DFT results

Crystal & Symmetry & Case & Method & Remark & Result \\
\hline
tetragonal Cu3NiSi4Zr2 & P-4m2 & Ag substituting for Cu (Ag_Cu) (site 1 of 3), 1/12 substitution & SOGGA & - & density of states within about 0.4 eV of the Fermi level 0.251 states/eV per atom \\
HfTi3C2 & P63/mmc & - & r²SCAN+SOC & - & density of states within about 0.4 eV of the Fermi level 0.588 states/eV per atom \\
orthorhombic Bi4SbSc5 & Immm & neutral missing Sc atom (v_Sc) (site 1 of 3), 30-atom host supercell & LDA & - & density of states within about 0.4 eV of the Fermi level 0.354 states/eV per atom \\
orthorhombic ordered Sn0.6Ge0.4 & F222 & - & LDA & - & density of states within about 0.4 eV of the Fermi level 0.104 states/eV per atom \\
rhombohedral ordered InTe0.5Se0.5 & R-3m & - & LAK & - & density of states within about 0.4 eV of the Fermi level 0.436 states/eV per atom \\
tetragonal Si2TaZr2 & P4/mbm & Bi substituting for Si (Bi_Si), dopant: Bi, 25% & LDA & doubtful: the average over energy may be far from the value at the Fermi level itself, and can even change the other way & density of states within about 0.4 eV of the Fermi level 0.465 states/eV per atom \\
tetragonal FeIrSi2Y & I-4m2 & Co substituting for Fe (Co_Fe), 1/5 substitution & r²SCAN+rVV10 & - & density of states within about 0.4 eV of the Fermi level 0.425 states/eV per atom \\
CsTcCl6 & R-3m & - & r²SCAN+SOC & - & density of states within about 0.4 eV of the Fermi level 0.879 states/eV per atom \\
cubic Pd13Te3 & Fd-3m & Cu substituting for Pd (Cu_Pd) (next to 1 Te), 1/26 substitution & vdW-DF2 & - & density of states within about 0.4 eV of the Fermi level 0.592 states/eV per atom \\
trigonal Mo3S2Te6Ti & P3m1 & neutral missing S atom (v_S) (site 1 of 2), 36-atom host supercell & rVV10 & - & density of states within about 0.4 eV of the Fermi level 0.495 states/eV per atom \\
A15 SnTa3 & - & - & TASK & - & density of states within about 0.4 eV of the Fermi level 0.892 states/eV per atom \\
tetragonal ordered PdIn0.5Ga0.5 & P4/mmm & Si substituting for In (Si_In), 1/8 substitution & r2SCAN & - & density of states within about 0.4 eV of the Fermi level 0.314 states/eV per atom \\
L12 Ag3In & - & Bi substituting for In (Bi_In), 1/8 substitution & PBEsol+D3(BJ) & doubtful & density of states within about 0.4 eV of the Fermi level 0.328 states/eV per atom \\
triclinic Mo3Se7TeTi & P1 & S substituting for Se (S_Se) (site 3 of 7), 1/14 substitution & rVV10 & - & density of states within about 0.4 eV of the Fermi level 0.415 states/eV per atom \\
monoclinic AsSc3Te3 & P21/m & - & MS-PBEl & - & density of states within about 0.4 eV of the Fermi level 0.171 states/eV per atom \\
Fe3Pt2Ni5 & P4/mmm & - & HSE06 & - & density of states within about 0.4 eV of the Fermi level 0.427 states/eV per atom; spin polarisation near the Fermi level -45.04 %; largest spin moment on one atom 3.383 μB \\